First-principles data

* LiNa2N3O6 [Imm2], (010) slab, 10.3 Å thick film: PBEsol average nearest-neighbor distance 1.520 Å, film thickness measured between the outermost atomic centers 8.533 Å, shortest interatomic distance 1.261 Å
* L10 CoPt [P4/mmm], (110) surface, 5.6 Å film: PBEsol average nearest-neighbor distance 2.589 Å, film thickness measured between the outermost atomic centers 3.727 Å, shortest interatomic distance 2.568 Å
* HfSSe [P3m1], two-dimensional (2D) nanosheet, 2L: PBE+D3(BJ) average nearest-neighbor distance 2.582 Å, vertical distance between the top and bottom atoms 8.988 Å, average spacing between neighboring layers 5.953 Å
* LiTa2S4 [P-3m1], sheet, 2 layers: PBE+D3(BJ) average nearest-neighbor distance 2.472 Å, vertical distance between the top and bottom atoms 21.62 Å, average spacing between neighboring layers 12.16 Å
* ordered Hf0.5Zr0.5N [P4/mmm], (110) slab, 6.8 Å thick film: PBE average nearest-neighbor distance 2.221 Å, film thickness measured between the outermost atomic centers 4.804 Å, shortest interatomic distance 2.144 Å
* BeLiP [P4/nmm], (100) slab, 7.2 Å thick film: PBE average nearest-neighbor distance 2.258 Å, film thickness measured between the outermost atomic centers 5.443 Å, shortest interatomic distance 2.087 Å
* Zn2HgCdS4 [P3m1], (11-20) slab, 7.9 Å thick film: PBEsol average nearest-neighbor distance 2.326 Å, film thickness measured between the outermost atomic centers 6.584 Å, shortest interatomic distance 2.239 Å
* ordered GaP0.4As0.6 [Imm2], (100) slab, 3.9 Å thick film: r2SCAN average nearest-neighbor distance 2.332 Å, film thickness measured between the outermost atomic centers 2.580 Å, shortest interatomic distance 2.280 Å
* RuNiCu [I4mm], (110) surface, 3.7 Å film: PBE average nearest-neighbor distance 2.413 Å, film thickness measured between the outermost atomic centers 1.896 Å, shortest interatomic distance 2.343 Å
* GaAl2As3, (100) film, about 10 Å thick ({110} on the underlying cubic axes), with Sb for the outermost As: PBE average nearest-neighbor distance 2.491 Å, vertical distance between the top and bottom atoms 9.138 Å, substituent–host NN distance in the slab 2.599 Å
* MgO, (10-10)-oriented film, about 14 Å thick, with cadmium in place of the outermost magnesium: PBEsol average nearest-neighbor distance 1.980 Å, vertical distance between the top and bottom atoms 12.72 Å, substituent–host NN distance in the slab 2.118 Å
* Si2CGe [Pmc21], (110) slab, 15.1 Å thick film: PBE average nearest-neighbor distance 2.008 Å, film thickness measured between the outermost atomic centers 13.49 Å, shortest interatomic distance 1.787 Å
* ordered Cd0.2Zn0.8S [R3m], (11-20) slab, 3.8 Å thick film: PBEsol average nearest-neighbor distance 2.260 Å, film thickness measured between the outermost atomic centers 2.633 Å, shortest interatomic distance 2.235 Å
* Mo, (110)-oriented film, about 9 Å thick, with tungsten in place of the outermost molybdenum: LDA average nearest-neighbor distance 2.638 Å, vertical distance between the top and bottom atoms 6.462 Å, substituent–host NN distance in the slab 2.638 Å
* Si2Ge2H, two-dimensional (2D) nanosheet, outermost H replaced by Cl: PBEsol average nearest-neighbor distance 2.269 Å, vertical distance between the top and bottom atoms 14.70 Å, substituent–host NN distance in the slab 2.059 Å
* ordered Ga0.5Al0.5Sb [R3m], (11-20) slab, 8.8 Å thick film: PBE average nearest-neighbor distance 2.682 Å, film thickness measured between the outermost atomic centers 7.222 Å, shortest interatomic distance 2.668 Å